{"compound": "MgInZr₈Ag₂", "space_group": "I4/mmm, No. 139", "method": "GGA-PBEsol", "remark": "doubtful: it relaxed to a cell whose proportions differ from the given one's by over 8%", "E_form [eV/atom]": -0.14}